| compound | space group | theory | remark | mixing enthalpy with respect to P-62m Zr3Ir2RhIn3 and P-62m Ti3Ir2RhIn3 [meV per atom] |
|---|---|---|---|---|
| Zr2TiIr2RhIn3 | Amm2 | rMS-RPBEl | doubtful: it includes the strain energy of another functional's geometry | 12.62 |